DFT results

r2SCAN+rVV10 predicts that a gain peak (mostly the symmetric C-H stretch of CH3 bonded to Ga) in the infrared difference spectrum (after less before, reacting groups only, field normal to the surface, 20 cm-1 line width) of the step GaMe3 → GaMe2* + Me* on adsorbate-free Mo(110) (simulation cell of 1.1 nm²) (remark: not checked against measurements; the product may have lower forms) has an IR intensity gain per cell, expressed as a single line of equal peak height of 11 km/mol.
r2SCAN+rVV10 predicts that a gain peak (mostly the O-C stretch of CH3 bonded to O; the higher in wavenumber of 2 such) in the infrared difference spectrum (after less before, reacting groups only, field normal to the surface, 20 cm-1 line width) of the step O-H* + O-Hf(OMe)3* → (O)2Hf(OMe)2* + MeOH (earlier: Hf(OMe)4 monomer binds at O-H and loses OMe as MeOH) on a-SiO2 terminated by OH at an areal density of 4.1 nm⁻² (simulation cell of 1.5 nm²) (remark: not checked against measurements; one small patch, and a learned potential made the glass; the product may have lower forms) has an IR intensity gain per cell, expressed as a single line of equal peak height of 320 km/mol.
r2SCAN+rVV10 gives a gain peak (mostly the antisymmetric C-H stretch of CH3 bonded to Si) in the infrared difference spectrum (after less before, reacting groups only, field normal to the surface, 20 cm-1 line width) of the step Si-H* + SiMe3(NMe2) → Si-SiMe3* + HNMe2 on H-terminated Si(110) (one H per surface Si atom) (simulation cell of 1.3 nm²) (remark: not checked against measurements; the product may have lower forms) an IR intensity gain per cell, expressed as a single line of equal peak height of 13 km/mol.
r2SCAN+rVV10 predicts that a gain peak (mostly the antisymmetric deformation of CH3 bonded to N) in the infrared difference spectrum (after less before, reacting groups only, field normal to the surface, 20 cm-1 line width) of the step SiMe3(NMe2) → SiMe3* + NMe2* on bare (010) surface of β-Ga2O3 (simulation cell of 1.4 nm²) (remark: not checked against measurements; the product may have lower forms) has an IR intensity gain per cell, expressed as a single line of equal peak height of 6.4 km/mol.
r2SCAN+rVV10 gives a gain peak (mostly the symmetric C-H stretch of CH2 bonded to C and Ru) in the infrared difference spectrum (after less before, reacting groups only, field normal to the surface, 20 cm-1 line width) of the step Ru(dmbd)(CO)3 → Ru(dmbd)(CO)2* + CO* (dmbd = 2,3-dimethylbutadiene) on bare W(110) (1.1 nm² cell) (remark: not checked against measurements; the product may have lower forms) an IR intensity gain per cell, expressed as a single line of equal peak height of 7.0 km/mol.
r2SCAN+rVV10 gives a gain peak (mostly the Mo-O stretch of O bonded to Mo) in the infrared difference spectrum (after less before, reacting groups only, field normal to the surface, 20 cm-1 line width) of the step MoO2Cl2 → MoO2Cl* + Cl* on uncovered rutile TiO2(110) slab (simulation cell of 1.1 nm²) (remark: not checked against measurements; the product may have lower forms) an IR intensity gain per cell, expressed as a single line of equal peak height of 78 km/mol.
r2SCAN+rVV10 predicts that a gain peak (mostly the scissor of NH2 bonded to Hf and Si) in the infrared difference spectrum (after less before, reacting groups only, field normal to the surface, 20 cm-1 line width) of the step N-HfCl3* + N2H4 → N-HfCl2(NHNH2)* + HCl (earlier: HfCl4 binds at N-H and loses Cl as HCl) on β-Si3N4(0001) with NH2 and NH coverages of 6.0 and 6.0 nm⁻² (simulation cell of 1.5 nm²) (remark: not checked against measurements; the product may have lower forms) has an IR intensity gain per cell, expressed as a single line of equal peak height of 22 km/mol.
r2SCAN+rVV10 gives a gain peak (mostly the antisymmetric deformation of CH3 bonded to Si) in the infrared difference spectrum (after less before, reacting groups only, field normal to the surface, 20 cm-1 line width) of the step O-H* + O-SiMe2(NMe2)* → (O)2SiMe2* + HNMe2 (earlier: SiMe2(NMe2)2 binds at O-H and loses NMe2 as HNMe2) on (0001)-oriented α-Al2O3 with a hydroxylated surface (15.3 bridging OH sites/nm²) (simulation cell of 1.4 nm²) (remark: not checked against measurements; the product may have lower forms) an IR intensity gain per cell, expressed as a single line of equal peak height of 2.4 km/mol.
r2SCAN+rVV10 gives a gain peak (mostly the antisymmetric C-H stretch of CH3 bonded to C; the higher in wavenumber of 2 such) in the infrared difference spectrum (after less before, reacting groups only, field normal to the surface, 20 cm-1 line width) of the step ZnEt2 → ZnEt* + Et* on adsorbate-free Ir(111) (simulation cell of 1.0 nm²) (remark: not checked against measurements; noisy force constants; the product may have lower forms) an IR intensity gain per cell, expressed as a single line of equal peak height of 15 km/mol.
r2SCAN+rVV10 predicts that a gain peak (mostly the C-H stretch of CH3 bonded to N) in the infrared difference spectrum (after less before, reacting groups only, field normal to the surface, 20 cm-1 line width) of the step SiMe3(NMe2) → SiMe3* + NMe2* on bare (110) facet of InP (simulation cell of 1.5 nm²) (remark: not checked against measurements; the product may have lower forms) has an IR intensity gain per cell, expressed as a single line of equal peak height of 17 km/mol.
r2SCAN+rVV10 predicts that a gain peak (mostly the symmetric C-H stretch of CH3 bonded to Si) in the infrared difference spectrum (after less before, reacting groups only, field normal to the surface, 20 cm-1 line width) of the step S-H* + SiMe3(NMe2) → S-SiMe3* + HNMe2 on Ge(100)-(2×1), with one SH and one H on each dimer, and every SH on the same side of the row (1.3 nm² cell) (remark: not checked against measurements; the product may have lower forms) has an IR intensity gain per cell, expressed as a single line of equal peak height of 4.4 km/mol.
r2SCAN+rVV10 gives a gain peak (mostly the symmetric C-H stretch of CH3 bonded to Si; the higher in wavenumber of 2 such) in the infrared difference spectrum (after less before, reacting groups only, field normal to the surface, 20 cm-1 line width) of the step O-H* + SiMe3(NMe2) → O-SiMe3* + HNMe2 on Si0.5Ge0.5(100) with OH on the Si atom and H on the Ge atom of every dimer, alternating sides along the row (simulation cell of 1.2 nm²) (remark: not checked against measurements; one random arrangement of the alloy; the product may have lower forms) an IR intensity gain per cell, expressed as a single line of equal peak height of 2.1 km/mol.
r2SCAN+rVV10 gives a gain peak (mostly the antisymmetric deformation of CH3 bonded to N) in the infrared difference spectrum (after less before, reacting groups only, field normal to the surface, 20 cm-1 line width) of the step SiMe3(NMe2) → SiMe3* + NMe2* on adsorbate-free Au(111) (simulation cell of 1.2 nm²) (remark: not checked against measurements; the real surface's full reconstruction is left out; the product may have lower forms) an IR intensity gain per cell, expressed as a single line of equal peak height of 2.5 km/mol.
r2SCAN+rVV10 gives a gain peak (mostly the symmetric C-H stretch of CH3 bonded to C; the higher in wavenumber of 2 such) in the infrared difference spectrum (after less before, reacting groups only, field normal to the surface, 20 cm-1 line width) of the step O-H* + GaEt3 → O-GaEt2* + C2H6 on hydroxylated (-111)-oriented monoclinic HfO2 surface with 2.3 × 10¹⁴ terminal and 2.3 × 10¹⁴ bridging OH per cm² (simulation cell of 1.3 nm²) (remark: not checked against measurements; the product may have lower forms) an IR intensity gain per cell, expressed as a single line of equal peak height of 1.3 km/mol.
r2SCAN+rVV10 gives a gain peak (mostly the O-H stretch of hydrogen-bonded OH bonded to Ga and In) in the infrared difference spectrum (after less before, reacting groups only, field normal to the surface, 20 cm-1 line width) of the step O-SiH3* + H2O → O-SiH2(OH)* + H2 (earlier: SiH3(NiPr2) binds at O-H and loses NiPr2 as HNiPr2) on a-InGaZnO4 terminated by OH at an areal density of 6.9 nm⁻² (simulation cell of 1.2 nm²) (remark: not checked against measurements; one small patch, and a learned potential made the glass; the product may have lower forms) an IR intensity gain per cell, expressed as a single line of equal peak height of 14 km/mol.